ωB97X-D3(BJ) gives the transition state of the gas-phase protolysis NiCl2 + CH3C(O)OH → Ni(CH3C(O)O)Cl + HCl (triplet path) a magnitude of the imaginary frequency of 662 cm-1, a total Hirshfeld charge on the first reactant's atoms of -0.01 e and a net spin population on the first reactant's atoms of 1.89.
r²SCAN+rVV10 gives rock salt AlN with B on 8.33% of the cation sites and Y on 8.33% of the cation sites (stress-free, one quasi-random Al40B4Y4N48 cell) (remark: this method missed its lab check) an energy relative to the wurtzite phase of 336.8 meV per formula unit.
transition-state theory on RPBE with r²SCAN+rVV10's prefactor gives a single Co adatom on the Cu(111) surface whose outermost layer is one-quarter Zr (remark: not checked against measurements; the adatom is metastable, as it's lower once it enters or rearranges the surface; functionals disagree on its spin; the added element's arrangement is assumed) a rate per path of hopping in the easiest direction (25 °C) of 6.1e+06 s⁻¹, a rate per path of hopping in the easiest direction (100 °C) of 9.2e+07 s⁻¹, a rate per path of hopping in the easiest direction (250 °C) of 2e+09 s⁻¹ and a rate per path of hopping in the easiest direction (400 °C) of 1.1e+10 s⁻¹.
r²SCAN with half a core hole predicts that an O atom (neighbours Zn at 1.97 Å (which has 4 O), Zn at 2.03 Å (4 O), In at 2.11 Å (5 O), In at 2.31 Å (6 O); 2.23 Å from the defect) at an O vacancy (charge +2; the missing O was bonded to 2 In and 2 Zn; nearest metals Zn at 1.7 Å, In at 2.2 Å, In at 2.3 Å, Zn at 2.9 Å and Zn at 3.2 Å) in amorphous In-Zn-O with In:Zn = 1:2 (remark: such values missed their lab check; a learned potential made the glass) has a shift of the onset of the O K-edge absorption (relative to the same atom without the defect) of -0.11 eV and a shift of the centroid of the O K-edge absorption (relative to the same atom without the defect) of -0.20 eV.
RPBE//r²SCAN+rVV10 gives the etch step *TiF + *O + HF(g) + HF(g) → *TiF-F + *O-H + HF(g), where F is shared with Ti (HF splitting its H-F bond over TiF and O, with a second HF as the proton's relay) on fluorinated anatase TiO2(101), with 5.2 terminal F and 5.2 bridging F per nm² (at a site with one Ti that starts bonded to O at 1.86, O at 1.93, O at 1.93, O at 1.96, O at 2.00 and F at 1.98 Å, 1.16 nm² cell) (remark: not checked against measurements) an activation barrier (from the adsorbed state) of 1.39 eV, a transition-state energy (relative to the separated reactants) of 1.27 eV, a reverse barrier (from the adsorbed products) of -0.01 eV and an overall barrier (largest rise from any state to a later one, desorption included) of 1.41 eV.
transition-state theory with Eckart tunneling on r²SCAN-D4//ωB97X-D3(BJ) gives the gas-phase protolysis Ti(CH3)2Cp2 + N2H4 → Ti(NH2NH)(CH3)Cp2 + CH4 (remark: the same calculation in ωB97M-V missed its lab check on rates) a log10 of the rate constant in cm³ molecule⁻¹ s⁻¹ (100 °C, high-pressure limit) of -26.4, a log10 of the rate constant in cm³ molecule⁻¹ s⁻¹ (200 °C, high-pressure limit) of -24.1, a log10 of the rate constant in cm³ molecule⁻¹ s⁻¹ (300 °C, high-pressure limit) of -22.5 and a log10 of the rate constant in cm³ molecule⁻¹ s⁻¹ (400 °C, high-pressure limit) of -21.4.
DFT (r2SCAN) predicts that O in an interstitial site at the coherent twin boundary with (112) twin plane in Ta (Im-3m, cubic) (after sliding sideways from the ideal structure) has a Bader charge of O (on the lowest site in the fault) of -1.41 e, a distance from O to its nearest atom (on the lowest site in the fault) of 2.006 Å, a Bader charge of O (far from the fault) of -1.40 e, a distance from O to its nearest atom (far from the fault) of 1.962 Å and a relaxation volume (far from the fault) of 8.0 Å³.
DFT (r2SCAN) predicts that Ru in an interstitial position (Ru_i) in Ga7AlAs8 (F-43m, cubic) (an ordered alloy) has a Bader charge of the Ru atom (defect charge +2) of -0.04 e, a Bader charge of the Ru atom (defect charge +1) of -0.12 e and a Bader charge of the Ru atom (defect charge 0) of -0.22 e.
r²SCAN+rVV10 predicts that the etch step (*N)3Si(OH) + H2O(g) + H2O(g) → (*N)2Si(OH)2 + *NH + H2O(g) (H2O breaking the Si-N back bond, with a second H2O as the proton's relay) on amorphous Si3N4 functionalized with NH2 (4.3/nm²) and NH (4.3/nm²) (at the Si that starts bonded to O at 1.65, N at 1.73, N at 1.78 and N at 1.79 Å, whose 1.78 Å bond breaks, 1.16 nm² cell) (remark: one patch of a glass that a learned potential made; one site of one small amorphous model; the surface is metastable, as it has a lower form) has a lower bound on the transition state's imaginary frequency of 921 cm-1.
LC-ωPBE-D3(BJ)/SMD//B3LYP-D4 predicts that the Si-H bond cleavage of cluster Si(CH3)3-H (H-rich SiC or SiCO model) by OH⁻(aq) (3 further explicit waters, etchant at 1 mol/L, associative path) (remark: this method missed its lab check; in ωB97M-V/SMD it lies below a neighboring minimum, so is no barrier from that side) has a Gibbs energy of the third transition state relative to the separated reactants (H transfer, 25 °C) of 37.6 kJ/mol.
DFT (r2SCAN) gives one H substituting for O in amorphous In-Ga-Sn oxide (In:Ga:Sn = 1:1:1) (charge +1, with H bonded to Sn at 1.93 Å, In at 1.97 Å, and 2.62 Å from the nearest O) (remark: a learned potential made the glass; this method's wavenumbers just missed their lab check) a highest harmonic wavenumber of H of 1306 cm-1 and a Bader charge of H of -0.44 e.
G0W0@ωB97X-D3(BJ)//ωB97X-D3(BJ) gives gaseous Al(CF3)Cl2 (name: dichloro(trifluoromethyl)aluminium) (remark: not checked against measurements) a binding energy of occupied level 8 (counted from the highest, with levels of like energy grouped) of 15.8 eV, a binding energy of occupied level 9 (counted from the highest, with levels of like energy grouped) of 16.9 eV, a binding energy of occupied level 10 (counted from the highest, with levels of like energy grouped) of 19.6 eV, a binding energy of occupied level 11 (counted from the highest, with levels of like energy grouped) of 20.0 eV, a binding energy of occupied level 12 (counted from the highest, with levels of like energy grouped) of 23.4 eV and a binding energy of occupied level 13 (counted from the highest, with levels of like energy grouped) of 25.8 eV.
r²SCAN+rVV10 predicts that Hf0.5Zr0.5O2:Tm (Pca2₁, 12.5% cation-site substitution, 3.12% of O sites vacant for charge balance) (stress-free, one quasi-random Hf14Zr14Tm4O62 cell, single domain, axis 1 the long one and 3 along the polarization as counted from fluorite) (remark: not checked against measurements) has a piezoelectric constant d31 of 2.6 pm/V, a piezoelectric constant d32 of -3.5 pm/V, a piezoelectric constant d15 of 3.8 pm/V and a piezoelectric constant d24 of 10.3 pm/V.
CCSD(T)//ωB97X-D3(BJ) predicts that gaseous WF4(NH2) (name: amidotetrafluorotungsten) (remark: not checked against measurements) has a vertical ionization energy of 8.91 eV, an adiabatic ionization energy of 8.55 eV, a vertical electron affinity of 0.97 eV, an adiabatic electron affinity of 1.57 eV and an anion vertical detachment energy of 2.22 eV.
DFT (r2SCAN) predicts that Nb3B4 (Immm, orthorhombic) (remark: not checked against measurements) has an electron-phonon coupling constant λ of 0.348, a transport electron-phonon coupling constant λ_tr (along a) of 0.341, a transport electron-phonon coupling constant λ_tr (along b) of 0.366, a transport electron-phonon coupling constant λ_tr (along c) of 0.365 and a logarithmic average phonon energy ω_log of 35.8 meV.
rev-vdW-DF2//r²SCAN+rVV10 gives the etch step *AsH2 + *AsH → *As + AsH3(g) (AsH3 forming from AsH2 and a neighbouring AsH; once the site has reacted with 3 HBr) on bare In0.5Ga0.5As(110) slab (1.46 nm² cell) (remark: not checked against measurements; a better way to the gas may need less; the alloy is an ordered stand-in; the product's form varies between like surfaces) a desorption energy of the gaseous product of 0.66 eV.
HISS predicts that a silicon dangling-bond site (two N and one O back-bonds) occupied by As, near the interface of a Si4O5N2 layer on Si(001) (4.1 Å into the amorphous Si4O5N2 from interface 1) (remark: one site in one model; not checked against measurements) has a passivation reaction energy (negative if exothermic) exchanging atoms with grey As and Si (Fermi level at mid-gap of Si) of 2.63 eV.
RPBE on rescaled r²SCAN geometries predicts that C bound to a monovacancy in Re (P6_3/mmc, hexagonal) (vacancies in equilibrium, under 1 bar each of CH4 and H2, if no compound forms) (remark: not checked against measurements) has a log10 of the solubility in C atoms per host atom (100 °C) of -45.3, a log10 of the solubility in C atoms per host atom (400 °C) of -22.5 and a log10 of the solubility in C atoms per host atom (800 °C) of -11.6.
RPBE//rev-vdW-DF2 predicts that Sc(Me-amd)Cp2 adsorbed on Al/Sc-terminated Al3Sc(111) precovered with 3.4 C2H5 per nm² (2.03 nm² cell, Me-amd: N,N'-dimethylacetamidinate) (remark: the same calculation in rev-vdW-DF2 missed its lab check on clean surfaces) has an adsorption energy (negative if bound) of 0.53 eV.
r²SCAN-D4//ωB97X-D3(BJ) gives the reactant adduct of the vapor-phase abstraction step AlH(CH3)2 + Br → Al(CH3)2 + HBr (doublet) (remark: not checked against measurements) an enthalpy at 298 K relative to the separated reactants of -154.1 kJ/mol.
DFT (r2SCAN) predicts that V_O near the interface of m-HfO2 (001) over amorphous SiO2 (2.0 Å into the amorphous SiO2 from interface 1) (remark: one site in one model; a metastable level in HSE06; a nearby site is lower; a lower state of another sort isn't counted; the same calculation in HSE06 missed its lab check) has a transition level above valence band of monoclinic HfO2 (+1/0) of 3.29 eV.
r²SCAN+rVV10 predicts that a loss peak (mostly the O-H stretch of weakly hydrogen-bonded OH bonded to Si) in the infrared difference spectrum (after less before, reacting groups only, field normal to the surface, 20 cm-1 line width) of the step O-SiMe3* + AlMe3 → O-AlMe2* + SiMe4 (earlier: SiMe3(NMe2) binds at O-H and loses NMe2 as HNMe2) on (101)-oriented alpha-cristobalite SiO2 with 4.9 Q3 Si-OH surface sites per nm² (1.6 nm² cell) (remark: such values missed their lab check in r2SCAN+rVV10; the product may have lower forms) has a harmonic wavenumber of 3696 cm-1.
hybrid DFT (HSE06) gives the Hf–vacancy complex (Hf_Y–v_Y) in bixbyite Y2O3 (in the lowest form on its migration path) (remark: a rival form or path lies close; not checked against measurements) a lowest principal value of the elastic dipole (positive if it expands the crystal) (charge -2, Fermi level at the valence band top) of -2.8 eV, a middle principal value of the elastic dipole (positive if it expands the crystal) (charge -2, Fermi level at the valence band top) of 1.4 eV and a highest principal value of the elastic dipole (positive if it expands the crystal) (charge -2, Fermi level at the valence band top) of 9.5 eV.
DFT (r2SCAN) predicts that the Cl–Ge complex (Cl_O–Ge_Zr) in monoclinic ZrO2 (in its lowest form at each charge) (remark: not checked against measurements) has a lowest principal value of the elastic dipole (positive if it expands the crystal) (charge +1, Fermi level at the valence band top) of -3.3 eV, a middle principal value of the elastic dipole (positive if it expands the crystal) (charge +1, Fermi level at the valence band top) of 6.2 eV and a highest principal value of the elastic dipole (positive if it expands the crystal) (charge +1, Fermi level at the valence band top) of 18.1 eV.